r2SCAN+rVV10 run on Na2TiTeO6 (R3) finished: magnetic moment = 0.0 μB per atom
HSE run on AuBF4 (Ccc2) finished: calculated min. direct gap = 2.59 eV
r²SCAN run on Mn2Ni3Ga3 (P63/mcm) finished: formation energy per atom = -0.2 eV/atom
HSE run on KNaPd (Pnma) finished: calculated min. direct gap = 0.76 eV
GGA-PBE run on Cs2Te (Fm-3m) finished: atomic volume = 61 Å³ per atom
r²SCAN run on U2Cu3Al (P63/mmc) finished: volumetric mass density = 11.56 g/cm3, formation energy ΔEcp relative to the most competing phases = 77 meV/atom, cohesive energy = 4.43 eV/atom, DOS at the Fermi level = 0.99 per eV per atom; vs measured: density 12.48 g/cm³ (MgZn2 type, X-ray)
r2SCAN+U+rVV10 run on WHBr2 (Cmcm) finished: atomic volume = 24 Å³ per atom
r2SCAN+rVV10 run on NbOCl2 (C2/m) finished: magnetic moment = 0.0 μB per atom
r²SCAN run on Rb2MgCdBr6 (P4/m) finished: magnetic moment = 0.0 μB per atom
PET-MAD corrected by r2SCAN, by classical dynamics at 300 K run on quartz-type boron phosphate finished: linear thermal expansivity at 300 K by molecular dynamics using an interatomic potential corrected by density functional theory = 10.3 ppm/K
r2SCAN+rVV10 run on Na2TlGdCl6 (R-3) (remark: the magnetic order is undecided) finished: highest magnetic moment on any atom = 6.94 μ_B, saturation magnetic polarisation Js = 0.28 T, E(lowest non-FM order) − E(FM) = 0.0 meV per magnetic atom
r2SCAN+U run on Sr2FeAlO6 (Fm-3m) finished: formation energy per atom = -2.6 eV/atom
r²SCAN run on Ca4Rh5Si3 (C2/m) finished: atomic volume = 17 Å³ per atom
HSE run on KAg2SbS4 (I-42m) finished: calculated min. direct gap = 2.27 eV
r²SCAN run on Sr2CoO4 (Ama2) finished: formation energy per atom = -2.3 eV/atom
r²SCAN run on Li3Mn(CN2)N (P4/nmm) finished: calculated min. direct gap = 1.60 eV